Computed values

[HISS] V_O + 2 H near the a-SiO2/a-InGaZnO4 interface, d_int = 5.6 Å (in a-SiO2, from interface #1) (remark: one site in one model; one charge is only metastable; the same calculation in HSE06 missed its lab check): E(+2/+1) − EV, with EV of amorphous InGaZnO4 = 5.00 eV, E(+2/0) − EV, with EV of amorphous InGaZnO4 = 4.32 eV, E(+1/0) − EV, with EV of amorphous InGaZnO4 = 3.64 eV
[r²SCAN] W_Ga near the a-Al2O3/a-InGaZnO4 interface, d_int = 0.5 Å (in a-InGaZnO4, from interface #1) (remark: one site in one model; one charge is only metastable; includes a wider rearrangement of the stack; the same calculation in HSE06 missed its lab check): E(+3/+2) − EV, with EV of amorphous InGaZnO4 = 2.96 eV